crystal; symmetry; case; theory; remark; result
gamma-Sr2GeSe4; -; point defect Ni_Ge; r²SCAN+rVV10 with HSE06 band edges; -; "charge-state transition level (-/2-) referenced to the VBM 1.87 eV; charge-state transition level (-/2-) under the CBM 0.83 eV"
BiCuO2; P2_1/m, No. 11; (001) slab, O termination above Bi, from the bulk band edges; HSE06 hybrid DFT; -; ionization energy 5.03 eV
CaF2; Fm-3m; vacancy of F next to interstitial H; HSE06 hybrid DFT; "the atom fills the vacancy; shallow levels aren't counted"; most negative stable charge state 0 e
InGaZnO4 (IGZO); P2/m, No. 10; Sn_Ga–F_i pair, an ordered alloy; r2SCAN meta-GGA; -; charge-state transition level (+/0) referenced to the VBM -0.18 eV
CuIn3As2Se2; P-4m2, No. 115; -; r²SCAN+rVV10; -; V/N 26.2 A^3/atom
CaBi2PdO6; R3, No. 146; (01-12) slab, 2 O termination above Ca, from the bulk band edges; HSE06 hybrid DFT; -; ionization energy 4.64 eV
y-yttrium pyrosilicate; -; (103) slab, SiO2 termination above Y2O3, from the bulk band edges; r2SCAN meta-GGA; -; ionization energy 6.69 eV
CoPd; Cmcm, No. 63; (021) slab, Co termination above Pd; r2SCAN meta-GGA; -; outward displacement of the outermost Co atoms relative to the slab centre -0.09 Å